DFT results

Formula  Space group  Case  Functional  Result
Y$_{3}$Ge$_{2}$  P4/mbm  -  HISS  density of states within about 0.2 eV of the Fermi level 0.678 states/eV per atom
Al$_{2}$BP$_{2}$As  I-4m2  (100) surface plane, d$_{slab}$ = 3.6 Å  PBEsol+D3  ionization potential 5.15 eV